Simulation summary

Task: estimate the r2SCAN+rVV10 result for the rhombohedral LaSb5O12(10-14)/tetragonal AlGaAs2(100) [zincblende (110)] interface.
Answer: work of separation (WoS) 1.89 J m⁻², shortest interfacial contact distance 1.77 Å and interface dipole (ID) -0.578 eV

Task: estimate the r2SCAN+rVV10 with HSE06 band edges result for Fd-3m SrPd2(110) on I41/amd HfSiO4(101) (remark: this method failed a lab check: a barrier's change between two metals on one substrate).
Answer: E_c − E_F at the interface 2.65 eV and E_F − E_v at the interface 4.64 eV

Q: What does r2SCAN+rVV10 give for the rock-salt NaH(100)/cubic SrTiO3(100) interface?
A: The work of separation (WoS) is 0.980 J m⁻², the shortest interfacial contact distance is 2.05 Å and the interface dipole (ID) is -2.06 eV.

Q: What does r2SCAN+rVV10 give for the bcc W(110)/orthorhombic Ca3GeO(110) interface?
A: The shortest interfacial contact distance is 2.10 Å and the interface dipole (ID) is 2.15 eV.

Q: What does r2SCAN with HSE06 band edges give for a PtTa electrode on a-ZrO2 (remark: a learned potential made the glass; doubtful)?
A: The E_F − E_v at the interface is 3.74 eV.

Task: estimate the r2SCAN+rVV10 result for the monoclinic HfSe3(001)/tetragonal WO3(001) interface.
Answer: work of separation (WoS) 0.211 J m⁻², shortest interfacial contact distance 3.06 Å and interface dipole (ID) -0.995 eV

Q: What does r2SCAN meta-GGA give for a Sc3Pt electrode on a-SiO2 (remark: a learned potential made the glass)?
A: The eWF is 3.25 eV, the work function of the separated electrode is 3.04 eV and the unrelaxed work of separation is 3.00 J m⁻².

Task: estimate the r2SCAN+rVV10 result for Fm-3m Rb2TeCl6(111) on P63/mmc Li3P(0001).
Answer: work of separation (WoS) 0.412 J m⁻², shortest interfacial contact distance 2.42 Å and interface dipole (ID) 0.600 eV

Task: estimate the r2SCAN+rVV10 result for the rock-salt MgO(100)/cubic BaZrO3(100) interface.
Answer: work of separation (WoS) 2.09 J m⁻², shortest interfacial contact distance 2.18 Å and interface dipole (ID) 0.140 eV

Q: What does r2SCAN+rVV10 with HSE06 band edges give for trigonal CaZn2P2(10-11) deposited on tetragonal BaTiO3(100)?
A: The VBO (CaZn2P2 − BaTiO3) is 3.22 eV and the CBO (CaZn2P2 − BaTiO3) is 1.43 eV.

Q: What does r2SCAN+rVV10 give for Bi(0001) on top of Sn-terminated CaSnO3(010)?
A: The metal–substrate distance is 2.30 Å.

Task: estimate the r2SCAN+rVV10 with HSE06 band edges result for rhombohedral BaTiO3(11-20) deposited on tetragonal AlInP2(100) [zincblende (110)].
Answer: VBO (BaTiO3 − AlInP2) -3.59 eV and CBO (BaTiO3 − AlInP2) -2.11 eV

Q: What does HSE06 with spin–orbit coupling give for the Cd0.625Zn0.375Se/Cd0.6875Mg0.3125S0.875Te0.125 interface (substrate: InP(001))?
A: The CBO (Cd0.6875Mg0.3125S0.875Te0.125 − Cd0.625Zn0.375Se) is 0.216 eV, the VBO (Cd0.625Zn0.375Se − Cd0.6875Mg0.3125S0.875Te0.125) is 0.301 eV, the computed band gap of Cd0.625Zn0.375Se is 1.62 eV and the computed band gap of Cd0.6875Mg0.3125S0.875Te0.125 is 2.14 eV.

Task: estimate the r2SCAN+rVV10 with HSE06 band edges result for Ru(0001) on top of SrMoO4(112).
Answer: E_c − E_F at the interface 1.00 eV

Task: estimate the r2SCAN+rVV10 result for I4/mcm Mo2B(101) on I4/mmm Bi2O2Te(112) (remark: this method failed a lab check: work of separation).
Answer: work of separation (WoS) 2.51 J m⁻²

Q: What does r2SCAN+rVV10 give for the orthorhombic IrSi(011)/tetragonal BaMoO4(101) interface?
A: The shortest interfacial contact distance is 1.76 Å and the interface dipole (ID) is 2.98 eV.